Calculated properties

C13H12BrF3O2 (space group P21) was studied in r²SCAN + spin-orbit coupling, where its SOC-induced valence-band spin splitting equals 6 meV and its spin-orbit-induced spin splitting in the conduction band equals 0.00 meV.
Sr2SnS5 (space group P21212) was studied in r²SCAN + spin-orbit coupling, where its SOC-induced valence-band spin splitting equals 1 meV and its spin-orbit-induced spin splitting in the conduction band equals 0.00 meV.
Within r²SCAN + spin-orbit coupling, Rb3At2Br (space group No. 71) is found to have a SOC-induced valence-band spin splitting of 0.00 meV, a valence-band spin-splitting coefficient α of 0.00 eV Å, a spin-orbit-induced spin splitting in the conduction band of 0.00 meV and a conduction-band spin-splitting coefficient α of 0.00 eV Å.
AgYSrSe3 (space group No. 62) was studied in r²SCAN + spin-orbit coupling, where its SOC-induced valence-band spin splitting equals 0.00 meV, its valence-band spin-splitting coefficient α equals 0.00 eV Å, its spin-orbit-induced spin splitting in the conduction band equals 0.00 meV and its conduction-band spin-splitting coefficient α equals 0.00 eV Å.